1. decomposition of adsorbed CHCCH to adsorbed CHC and adsorbed CH on the Ir(100) surface: optB88-vdW//rev-vdW-DF2 (remark: the same calculation in rev-vdW-DF2 missed its lab check) activation energy from the adsorbed reactant 1.04 eV